Calculated properties

At the r2SCAN+rVV10 level, NaCeTe2 (R-3m, rhombohedral) shows a magnetic moment per atom of 0.00 μB per atom.